Calculated properties

Q: What does PBE0-D3(BJ)//ωB97X-D3(BJ) give for the protolytic elimination of HCl from BCl2NH2 + NH3 to form BCl(NH2)2 in the gas phase?
A: The enthalpy of reaction at 298 K is -14.6 kJ/mol.

Q: What does G0W0@ωB97X-D3(BJ)//ωB97X-D3(BJ) give for gaseous GeMeCl (name: chloro(methyl)germanium) (remark: not checked against measurements)?
A: The electron binding energy of occupied level 6, numbered downward from the highest with degenerate levels taken together is 22.6 eV and the electron binding energy of occupied level 7, numbered downward from the highest with degenerate levels taken together is 24.6 eV.

Task: estimate the r²SCAN result for a substrate-free layer, 0.66 nm thick, parallel to the (100) plane of cobalt silicide (CoSi) (space group P213, cubic) (thickness: 12 atomic layers, both terminations: Co/Si, cut 0.87 Å above the next Co/Si layer, top-face adsorbate: Cl (ordered, 5.2 atoms/nm²), T: 300 K, current: in-plane <100> axis of lower conductance) (remark: not checked against measurements; a lower magnetic state may have been missed; magnetic here, unlike the bulk, perhaps spuriously; functionals differ widely on its moments; very sensitive to the Fermi level).
Answer: width-normalised ballistic conductance for a chemical potential shift of -0.2 eV 1.53 G₀/nm, width-normalised ballistic conductance for a chemical potential shift of -0.1 eV 1.17 G₀/nm, width-normalised ballistic conductance for a chemical potential shift of +0.1 eV 2.00 G₀/nm and width-normalised ballistic conductance for a chemical potential shift of +0.2 eV 2.38 G₀/nm

Q: What does r2SCAN with HSE06 band edges give for a Mg(Si) center in zircon-type ZrSiO4 (under the most favourable growth conditions for the dopant, Δμ_Mg = -5.03 eV and Δμ_Si = -7.11 eV relative to the elemental phases) (remark: not converged with the cell's size; not checked against measurements)?
A: The formation energy in the +2 charge state with the Fermi level at the valence band maximum is 2.38 eV, the formation energy in the +1 charge state with the Fermi level at the valence band maximum is 3.45 eV, the formation energy in the -2 charge state with the Fermi level at the valence band maximum is 8.13 eV and the midgap formation energy is 1.68 eV.

Task: estimate the r²SCAN result for Nb on C's site in C (space group Fd-3m) (net spin 0 μB at charge +1 and 1 μB at charge 0) (remark: this method missed its lab check).
Answer: ε(+/0) − E_v 1.96 eV and donor ionization energy (+/0) 2.40 eV

Q: What does binary-encounter-Bethe (BEB) theory on G0W0 levels//ωB97X-D3(BJ) give for gaseous Co(CO)2(NO)(thf) (name: dicarbonyl(nitrosyl)(tetrahydrofuran)cobalt) (remark: not checked against measurements; spin-contaminated)?
A: The electron-impact TICS at 8 eV is 0.0872 Å², the electron-impact TICS at 10 eV is 0.681 Å², the electron-impact TICS at 12 eV is 1.41 Å², the electron-impact TICS at 15 eV is 3.02 Å², the electron-impact TICS at 20 eV is 7.63 Å² and the electron-impact TICS at 30 eV is 15.5 Å².

Task: estimate the DD-r2SCAN result for a substitutional vanadium impurity at the Y site in bixbyite Y2O3 (yttrium site having 6 oxygen neighbours, mean distance 2.28 Å, excess of spin-up over spin-down worth 2 μB at charge 0 and 3 μB at charge -1) (remark: such values missed their lab check).
Answer: photon energy of vertical emission on electron capture at charge 0, if radiative 0.83 eV and vertical electron photoionization energy of the defect in charge state -1 3.55 eV

Task: estimate the r²SCAN result for an H atom (neighbours Zn at 1.65 Å (which has 4 O), Zn at 1.68 Å (3 O); nearest O at 2.50 and 2.60 Å) at an O vacancy holding one H (charge -1; as H on metal; the missing O was bonded to 1 In and 3 Zn; nearest metals In at 1.6 Å, Zn at 2.0 Å, Zn at 2.0 Å, Zn at 2.2 Å and Zn at 3.1 Å) in amorphous oxide with a metal composition of In:Ga:Zn = 2:1:3 (remark: such values missed their lab check, which had only other elements; a learned potential made the glass; it may ionize in a larger cell; metals trap two of the electrons, and in HSE06 such forms are almost never as stable as charge +1; the sign means little, as η is near 1).
Answer: electric quadrupole coupling constant C_Q of the ²H nucleus 0.045 MHz and EFG asymmetry parameter η 0.96

Task: estimate the HSE06 on r2SCAN+rVV10 geometries result for a parallel bilayer of GaSe-type InS on SnSe2 in AbC AbbA stacking (sites lettered from the bottom, anions in capitals, strained to a common lattice) (remark: not checked against measurements).
Answer: calculated energy gap 1.5 eV

Q: What does rev-vdW-DF2 give for OH on (CH3)3CN/Mo(321) at a precoverage of 3.0 (CH3)3CN/nm² (1.67 nm² surface supercell) (remark: this method missed its lab check on clean surfaces; the layer has a lower arrangement that the search missed; the search may have missed a lower arrangement of the layer; the clean surface's cell may differ in width)?
A: The adsorption energy difference from the bare surface (positive if weaker) is 0.16 eV.

Task: estimate the rev-vdW-DF2 result for the band of the bend of CH bonded to two C, Ir and Pt (the 3rd highest in wavenumber of 4 such; one mode per cell) at the reacting site after the step Pt(MeCp)Me3 → C9H15Pt* + H* (Pt(MeCp)Me3 dissociates at a C-H bond of the ring's methyl) on Ir(111) + 1/4 ML O (fcc hollows, 2×2) (1.0 nm² supercell) (remark: not checked against measurements; the product may have lower forms).
Answer: I_IR per cell (E ⊥ surface) 3.5 km/mol

Q: What does r2SCAN molecular dynamics give for the recoil ejection of HfCl from the surface of rearranged form of bare monoclinic HfO2(001), then modified (added HCl: 0.9 per nm²) (kick along the outward normal to the group HfCl as a whole with ligands that it shared with its neighbours, which has 5 Hf-O and 1 Cl-Hf bonds to the surface and whose Hf lies 1.97 Å below the highest atom, 1.06 nm² cell at 0 K, one trajectory after a recoil of 18.75 eV)?
A: The angle of departure from the surface normal as the recoiling HfClO2 comes clear is 37 deg, the lateral KE of the ejected HfClO2 as it comes clear is 0.91 eV, the kinetic part of the HfClO2 rovibrational energy at escape is 1.43 eV, the total kinetic energy of the slab atoms at the moment the HfClO2 comes clear is 1.79 eV and the maximum substrate atom displacement at the moment of HfClO2 escape is 1.14 Å.

Task: estimate the B3LYP-D4/C-PCM with no outer waters result for [Cr(C4H3O6)(H2O)3] in aqueous solution (octahedral, quartet, ligand bound by 1 alcohol O and 2 carboxyl O, protonated at alcohol O; ligand, in any protonation state: L-tartrate).
Answer: highest normal-mode frequency (harmonic) 3809 cm^-1

Task: estimate the BEEF-vdW on rev-vdW-DF2 geometries result for an ordered monolayer of the carboxylic acid C9H18O2 (R-COOH → RCOO* + ½ H2, R = octyl) on clean (110) facet of NiAl (remark: not checked against measurements; a small difference, which magnifies errors).
Answer: incremental reaction energy per added molecule (3.46 → 4.33 nm⁻², negative if exothermic) -2.0 eV

Task: estimate the rev-vdW-DF2 result for the elementary step Mo(CO)6* → Mo(CO)5* + CO* on the Si-terminated tetragonal MoSi2(112) slab bearing 4.8 I per nm² (1.65 nm² surface supercell) (remark: this method missed its lab check on clean surfaces' barriers; it binds differently on the clean surface).
Answer: transition-state energy relative to that on the clean surface, both referenced to the gas phase 0.81 eV

Task: estimate the BEEF-vdW on rev-vdW-DF2 geometries result for an ordered monolayer of the phosphonic acid C7H9O3P (R-PO(OH)2 → RPO3H* + H*, R = benzyl, H* on a surface anion) on bare anatase TiO2(101) (2.58 molecules per nm², 1 per cell) (remark: this kind of calculation missed its lab check; such changes were mostly too negative; protons moved, so the layer isn't quite the equation's product).
Answer: Φ_coated − Φ_uncoated (step in E_vac at zero band bending) -0.36 eV

Q: What does r2SCAN+rVV10//rev-vdW-DF2 give for atomic H adsorbed on Ni/Si-terminated NiSi(111) precovered with 1.3 iPr-amd per nm² (1.54 nm² cell, iPr-amd: N,N'-diisopropylacetamidinate) (remark: the same calculation in rev-vdW-DF2 missed its lab check on clean surfaces; the clean surface's cell may differ in width)?
A: The adsorption energy difference from the bare surface (positive if weaker) is 0.03 eV.

Task: estimate the rev-vdW-DF2 with HSE06 band edges result for a P(Al) center in Al4Sb3As (space group P-43m, cubic) (ordered alloy, chemical potentials referenced to the elemental phases) (remark: not checked against measurements).
Answer: midgap formation energy 1.93 eV and most stable charge state with the Fermi level at midgap 0.00 e

Task: estimate the ωB97M-V/SMD//B3LYP-D4 result for the solvated second intermediate (INT2) in F⁻ cleavage of the Ge-O bond of cluster Ge(OH)-OGeOH (GeO model) in aqueous solution (3 further explicit waters, etchant at 1 mol/L, associative path; at this point: adduct).
Answer: Wiberg bond index of the Ge–O bond to the leaving group 0.71, q_IAO(central Ge) 0.78 e and intrinsic atomic orbital (IAO) charge of the departing oxygen -0.93 e

Q: What does r2SCAN+rVV10 give for a shorted capacitor of wurtzite AlN (0001) between Al(111) electrodes (8 cation planes thick, fcc Al strained to fit the film, abrupt single-domain model, polarized from bottom to top, with one N vacancy in the layer of cation plane 6 from the bottom, one per 58 Å², neutral cell, planes counted from the interface that the polarization points away from) (remark: not checked against measurements; an electrode reconstructed)?
A: The Fermi-level density of states of cation layer 1 is 0.0035 per eV per cation, the Fermi-level density of states of cation layer 2 is 0.00034 per eV per cation, the Fermi-level density of states of cation layer 3 is 3.6e-05 per eV per cation, the Fermi-level density of states of cation layer 4 is 2.1e-05 per eV per cation, the Fermi-level density of states of cation layer 5 is 0.00010 per eV per cation and the Fermi-level density of states of cation layer 6 is 0.00056 per eV per cation.

Q: What does PBEsol on HSE06 geometries give for an O vacancy with added N (charge -1; 1.3 Å into the amorphous InGaZnO4 from the interface; nearest its centre are N at 0.0 Å, Ga at 1.9 Å and In at 2.1 Å) in a stack of SiO2 on InGaZnO4 (both amorphous) (remark: atoms' shifts narrowly missed their lab check; one small model of the interface)?
A: The initial-state Ga 2p BE with the defect minus that without it, for one atom 1.9 Å from the defect center is -0.33 eV, the defect-induced In 3d XPS binding energy shift in the initial-state approximation, averaged over 2 atoms located 2.1 Å from the center of the defect is -0.27 eV, the initial-state Zn 2p BE with the defect minus that without it, for one atom 2.2 Å from the defect center is -0.59 eV, the defect-induced O 1s XPS binding energy shift in the initial-state approximation, averaged over 2 atoms located 2.9 Å from the center of the defect is -0.48 eV, the defect-induced initial-state O 1s binding-energy shift for one atom 3.0 Å from the defect center (lower-valued of 2 site types at that distance) is -0.63 eV and the defect-induced O 1s core-level binding energy shift (initial-state approximation, single atom at 3.0 Å from the defect centre, higher-valued of 2 groups there) is -0.32 eV.

Task: estimate the B3LYP-D4/C-PCM result for the second transition state in the aqueous cleavage of the Si-C bond of SiF3-C2H5 (a cluster model of a low-k film, as made or after a plasma) by water (3 further explicit waters, in pure water, associative path; at this point: Si-C breaks and 2 H transfers).
Answer: Si–C distance to the leaving group 2.048 Å and imaginary frequency magnitude 1283 cm^-1

Task: estimate the ωB97M-V/SMD//B3LYP-D4 with no outer waters result for aqueous [Te(C2HO4)(OH)3] (seesaw, singlet, ligand bound by 1 carboxyl O, protonated at carboxyl O; ligand, in any protonation state: oxalate).
Answer: HOMO energy -10.423 eV, ε_LUMO (orbital may be diffuse) 0.220 eV, continuum solvation free energy ΔG_solv -121.5 kJ/mol and dipole moment 8.64 D

Task: estimate the rev-vdW-DF2 result for the band of the bend of OH bonded to Si (mixed with the Si-O stretch of OH bonded to Si; 3 modes per cell) at the reacting site after the step O-H* + O-HfBr3* → (O)2HfBr2* + HBr (earlier: HfBr4 binds at O-H and loses Br as HBr) on amorphous SiO2 slab bearing 4.1 OH per square nanometer of surface (1.5 nm² supercell) (remark: such values missed their lab check in r2SCAN+rVV10; one small patch, and a learned potential made the glass; the product may have lower forms; less sure, as it couples to atoms that were held).
Answer: ω_harm (intensity-weighted mean) 869 cm^-1

Q: What does (RPA+rSE)@PBEsol//r2SCAN+rVV10 give for the reaction OH(surface) + HCl(g) → Cl(surface) + H2O(g) on Ge(100)-(2×1) with mixed OH/H termination (one OH and one H on every dimer, all OH on a common side of the row) in which 0.8 OH/nm² have been swapped for Cl (surface unit cell of 1.28 nm²) (remark: r2SCAN+rVV10 missed its lab check on metals)?
A: The average reaction energy from zero to this coverage is -0.53 eV.

Q: What does PBEsol ΔSCF on r2SCAN+rVV10 geometries give for a C atom (bonded to H and 2 C, and to 3 W of the surface) of intact adsorbed tricarbonyl(1,3-cyclohexadiene)ruthenium on pristine W(110) (surface concentration Γ = 0.88 nm⁻²) (remark: its lab check passed, but had no case like this; partly dissociated, with a bond stretched by over 18%)?
A: The C 1s BE (vs. E_F, one-point calibration to experiment) is 285.05 eV.

Q: What does DD-RSH-CAM give for a F(i) center in paraguanajuatite (Bi2Se3)?
A: The shortest F–Bi separation, defect charge +1 is 2.22 Å and the shortest F–Bi separation, defect charge -1 is 2.27 Å.

Q: What does DD-PBE0 on r2SCAN+rVV10 geometries give for perovskite (CaTiO3)_8 containing 2 Ca-site Bi and 2 Ti-site Sc (SG P1, 1 SQS cell, unstressed) (remark: not checked against measurements)?
A: The calculated energy gap is 3.5 eV.

Task: estimate the TASK on r2SCAN geometries result for R3m InGaZnO4 with 25% of the Zn atoms replaced by Ge (3.1×10²¹ cm⁻³) (crystal with separate Ga and Zn layers, neutral dopants in a periodic supercell, undoped r2SCAN lattice parameters, C_s site symmetry, without SOC) (remark: not checked against measurements; the host is distorted throughout the cell; the valence band edge is ill-defined).
Answer: E_v(doped) − E_v(undoped) for the lowest sublevel of the split edge -0.578 eV, spectral weight carried by the lowest component of the split valence band maximum 7 %, energy of the second-lowest VBM-derived level in the doped crystal relative to the undoped VBM -0.400 eV, Bloch spectral weight of the second level of the split VBM in order of increasing energy 10 %, ΔE on doping of the third-lowest level into which the VB edge splits 0.072 eV and spectral weight of the third-lowest level into which the valence band edge splits 10 %

Q: What does binary-encounter-Bethe (BEB) theory on Hartree-Fock orbitals with an ωB97M-V threshold give for gaseous Co(EtCp)(OH) (name: (ethylcyclopentadienyl)(hydroxo)cobalt) (remark: not checked against measurements; its ionization threshold is unsure)?
A: The electron-impact TICS at 10 eV is 0.435 Å², the electron-impact TICS at 12 eV is 1.13 Å², the electron-impact TICS at 15 eV is 2.65 Å², the electron-impact TICS at 20 eV is 6.46 Å², the electron-impact TICS at 30 eV is 12.5 Å² and the electron-impact TICS at 50 eV is 18.0 Å².

Task: estimate the RPBE//rev-vdW-DF2 result for Ru(CH2CHCH2)2(cod) adsorbed on Ru(0001) precovered with 10.1 H per nm² (1.59 nm² cell, cod: 1,5-cyclooctadiene) (remark: the same calculation in rev-vdW-DF2 missed its lab check on clean surfaces; the search may have missed a lower arrangement of the layer).
Answer: adsorption energy, with more negative values meaning stronger binding 0.57 eV

Q: What does GGA-PBEsol give for randomly placed Al atoms on Zr sites in Zr3Al (space group Pm-3m) (5.8 per 100 lattice sites, or 8% of the Zr sites)?
A: The root-mean-square displacement of atoms from their ideal lattice positions is 0.07 Å and the max. principal strain vs. ideal crystal of equal volume, any cell, ±2 % points is 0.3 %.